r2SCAN+rVV10 predicts that the ligand transfer F* + SiBr4 → Br* + SiFBr3, which hands Br to a top Hf atom (originally bonded to 5 F and 1 O) on amorphous HfO2 with 6.7 F per nm² (1.19 nm² cell) (remark: one patch of a glass that a learned potential made; the surface is metastable, as it has a lower form) has a net Bader charge on the reacting Hf atom at the saddle point of 2.77 e, a net Bader charge on the reacting F atom at the saddle point of -0.87 e, a net Bader charge on the reacting Si atom at the saddle point of 2.74 e and a net Bader charge on the reacting Br atom at the saddle point of -0.59 e. r2SCAN+rVV10 gives the reaction O-H* + HfCl4 → O-HfCl3* + HCl (first ligand exchange) on amorphous SiO2 with 4.1 OH per nm² (1.45 nm² cell) (remark: one patch of a glass that a learned potential made; the reference surface relaxed to a lower form) a q_Bader of the reacting Hf atom at the TS of 2.55 e and a q_Bader of the reacting Cl atom at the TS of -0.51 e.